Compound	Symmetry	System	Theory	Result
HfCo2P2	P-3m1	(10-11) surface, 13.9 Å film	HISS	vacuum work function 4.64 eV
Ca6RuO8	Fm-3m, #225	iridium incorporated on the ruthenium sublattice, 1 in 4	r²SCAN+rVV10	density of states within about 0.4 eV of the Fermi energy 0.217 states/eV per atom; near-E_F spin polarization -72.78 %; net spin magnetization integrated over the cell 6.996 Bohr magnetons; maximum local spin moment 1.484 Bohr magnetons
CrPdAu2	P4/mmm, #123	-	r²SCAN	density of states within about 0.4 eV of the Fermi energy 0.596 states/eV per atom; near-E_F spin polarization 73.64 %; isotropic shear modulus μ (Hill approximation) 42.62 GPa; Young's modulus E in the Hill approximation 116.7 GPa; elastic tensor component C11 186.5 GPa; elastic tensor component C12 120.6 GPa
Gd2O3	-	(0001) film, about 12 Å thick	GGA-PBEsol	electron affinity 2.86 eV